First-principles data

F1 H2 In1 (No. 123), -0.75% uniaxial strain along [001] / r2SCAN / lattice parameter a 3.755 Å / length of lattice vector c 4.258 Å / density 3.757 g/cc / mean nearest-neighbour distance 1.940 Å / shortest H–neighbor distance in the first coordination shell 1.878 Å / maximum first-shell H–neighbour separation r$_{max}$ 1.878 Å